First-principles data

Within r2SCAN, Ru$_6$MnTa$_5$(001) surface (space group Immm) (remark: on the TaMnRu2 side of (001), O next to Ta, H to Ru and Ta) is found to have an E$_a$(H$_2$O* dissociation, r2SCAN) of 0.30 eV, an E$_{FS}$(H$_2$O dissociation, adjacent fragments, r²SCAN) of -2.48 eV and an E$_{TS}$(H$_2$O dissociation, r²SCAN) of -0.797 eV.
Within r2SCAN, Y$_6$SbO$_{12}$ (space group R-3) is found to have a density of 5.46 g/cm³, an energy above the convex hull of competing phases of 27 meV per atom, an E$_{coh}$ of 6.61 eV per atom and a DOS at the Fermi level of 0.43 per eV per atom.
SrLaGa3O7 (space group Cmm2) was studied in HSE06, where its calculated electronic band gap equals 5.04 eV.
Within r2SCAN, thallium gallium telluride (space group I4/mcm) is found to have an incompressibility of 25 GPa.
Within r2SCAN, Ga$_4$La$_2$Ba$_6$O$_{15}$ (space group Cc) is found to have a density of 6.23 g/cm³, an energy above the convex hull of competing phases of -1 meV per atom and an E$_{coh}$ of 5.57 eV per atom.
Within r2SCAN, harmonic, CaLa2Bi2 (space group P4/mbm) is found to have a r2SCAN frequency of the lowest optical mode at Γ (negative values denote imaginary frequencies) of 55 cm⁻¹, a largest vibrational wavenumber at the Brillouin-zone centre (r2SCAN, LO shift omitted) of 163 cm⁻¹, an ω$_{min}$ at cell-doubling q-points (r2SCAN, negative if imaginary) of 38 cm⁻¹, a softest unstable phonon frequency calculated with the r2SCAN functional (negative, or 0 if there is none) of 0 cm⁻¹, a maximum phonon frequency (r2SCAN) of 175 cm⁻¹ and a mean vibrational frequency from the r²SCAN functional of 96 cm⁻¹.
Within r2SCAN+rVV10, Ni$_5$La$_2$B$_4$ (space group C2/m) is found to have an enthalpy of formation of -0.48 eV per atom.
V$_5$C$_2$ (space group P-1) was studied in OFR2, where its calculated electronic band gap equals 0.00 eV.
Within r2SCAN+rVV10, IrCo$_2$(021) surface (space group Cmcm) (no spin) is found to have a work function φ of 4.88 eV.
Within HSE06 with spin-orbit coupling where it matters, at 300 K, AgYTe$_2$ (space group P-42$_1$m) is found to have a valence-band DOS effective mass m$_d$* from HSE06 of 0.36 m₀.
Cu$_2$CsSe$_3$ (space group C2/m) was studied in r2SCAN+rVV10, where its total magnetic moment per atom equals 0.00 μB per atom.
HfZnN$_2$(010) surface (space group Pna2$_1$) (atoms: as cut) was studied in HSE06, as a correction to r2SCAN+rVV10, where its HSE06 ionisation potential (IP) equals 5.05 eV and its electron affinity χ calculated with HSE06 equals 1.34 eV.
Within r2SCAN, Zn$_3$AuCa$_4$ (space group P4/mmm) is found to have a mean atomic volume of 24.1 Å^3/atom.
Cr$_4$Cu$_3$LaO$_{12}$ (space group Im-3) was studied in r2SCAN+U, where its incompressibility equals 222 GPa.
Bi$_2$SrO$_4$ (space group C2/m) was studied in r2SCAN+rVV10, where its incompressibility equals 31 GPa.
A dilute Ta solute in hexagonal WC (space group P-6m2) was studied in r2SCAN, where its W-site substitutional solution enthalpy of Ta equals -0.56 eV, its heat of solution of tantalum on the tungsten sublattice at the solubility limit equals 0.82 eV, its Ta_W defect relaxation volume ΔV$_{rel}$ equals 1.9 Å³ and its Ta_W–vacancy binding energy equals 0.34 eV.